First-principles data

ordered Cs1.5K0.5LiP (Pm), [001], [010] shear strain component = +2.25%; DD-RSH-CAM; theoretical band gap 2.00 eV
Hf2TaSe4Te2 (P3m1), -1% axial strain in the [1-100] direction; HSE06+D3(BJ); theoretical band gap 0.00 eV
Ru3Cu2Ag (P3m1), on the lattice of Ru3Ir2Ag; PBEsol+DMFT; theoretical band gap 0.00 eV
ordered Sn0.5Ge0.2Si0.3 (Imm2), (100) biaxial strain, ε = -1.6%; DFT-HSE06; theoretical band gap 0.00 eV